Q: What does r2SCAN+SOC give for Hf3Y3La [Amm2] (remark: doubtful: it includes the strain energy of another functional's geometry)?
A: The ΔE_mix vs. I4/mmm Y4Hf3 and I4/mmm La4Hf3 is 5.728 meV atom⁻¹.